Simulation summary

Q: What does rev-vdW-DF2 give for one Mn adatom on unpassivated Si(100) with buckled Si–Si dimers in a p(2×2) arrangement (before reaction with the surface) (remark: the same calculation in r2SCAN+rVV10 missed its lab check; the intact adatom is only metastable)?
A: The atomic binding energy to the surface, referenced to the atom in vacuum (positive if bound) is 2.83 eV.

Q: What does HSE06+D3(BJ)//r2SCAN+rVV10 give for a single Fe adatom on monolayer MoSe2 (unreacted with the surface) (remark: the same calculation in r2SCAN+rVV10 missed its lab check)?
A: The atomic binding energy to the surface, referenced to the atom in vacuum (positive if bound) is 0.88 eV.